Compound	Symmetry	System	Method	Remark	Result
SnSi3O8	P-4m2	-	GGA-PBEsol	-	volume per atom 19.6 Å³ per atom
Mo4InGeC2	P-6m2, no. 187	(11-20) surface plane, 7.8 Å film	HSE	-	WF 4.16 eV
Fe2RhAu	I4/mmm, no. 139	(100) surface plane, 3.8 Å film	PET-OMat-S (machine-learned potential)	doubtful: this method may have relaxed the cell to another structure than the given one	surface formation energy 1.80 J m⁻²
orthorhombic silicon diarsenide	-	atomically thin sheet, 3 layers	HISS	-	electron affinity (EA) 3.67 eV
HfTi2Rh4In	C2/m, no. 12	-	PET-OMAD-S (machine-learned potential)	-	volume per atom 15.5 Å³ per atom
Mg4Cd2Y3Ag3	Imm2, no. 44	-	SevenNet-0 (machine-learned potential)	-	frequency of the highest optical mode at Γ in the computed cell 226.2 cm-1; mixing energy relative to Mg2YAg and Cd2YAg in the F-43m structure 2.705 meV atom⁻¹
FeCo6Al5	C2/m, no. 12	Cd on the Al site (CdAl) (site 3 of 3), 1 in 15	r²SCAN	-	average DOS within approximately ±0.4 eV of the Fermi level 0.459 states/eV per atom; degree of spin polarisation around E_F 14.65 %; M_tot per cell 18.18 μB; maximum local spin moment 3.015 μB
In5Ga2P3As4	Cm	neutral As vacancy (site 2 of 4), 42-atom cell	TM	doubtful: the moment doesn't fit the electron count, so bands are partly filled on this k-mesh	theoretical occupied-unoccupied gap 0.000 eV
FeCoPt5Ni3	Cm	-	PET-OMat-S (machine-learned potential)	-	S-wave velocity of the polycrystalline material 2.505 km s⁻¹; Debye temperature from elastic constants 350.1 K
HgZn3Se2Te2	P3m1	In substituting for Zn (next to 4 Se), 1 in 12	MS-B86bl	doubtful: it includes the strain energy of another functional's geometry	substitution energy E_sub 0.84 eV
TiSn2S2Se4	C2/m, no. 12	-	rev-vdW-DF2	-	formation energy -0.61 eV/atom
Hf2TiSe2Te4	C2/m, no. 12	atomically thin sheet, 1 layer	HSE06+D3(BJ)	-	average DOS within approximately ±0.2 eV of the Fermi level 0.128 states/eV per atom
Ca2PtO4	Pbam	(100) surface, 8.6 Å film	r²SCAN+rVV10	-	surface formation energy 2.23 J m⁻²
TiSnPtSe6	P312	sheet, 4 layers	rVV10	-	theoretical direct band gap 0.456 eV
Ta5Mo2	R-3m, no. 166	(0001) surface plane, 6.5 Å film	GGA-PBEsol	-	WF 3.71 eV
Sr2SnI6	C2/m, no. 12	atomically thin sheet, 1 layer	LDA	-	electron affinity (EA) 3.83 eV